First-principles data

SrMgZn2Si2 (space group P-3m1, #164) was studied in HSE06, where its density of states within about 0.2 eV of the Fermi level equals 0.096 states/eV per atom, its shear modulus (Hill average) equals 34.82 GPa, its Young's modulus (Hill average) equals 86.92 GPa, its elastic constant C11 equals 147.9 GPa, its elastic constant C12 equals 46.98 GPa and its elastic constant C13 equals 25.70 GPa.
TaNb2Au6 (space group R-3m, #166) was studied in HSE06, where its density of states within about 0.2 eV of the Fermi level equals 0.215 states/eV per atom.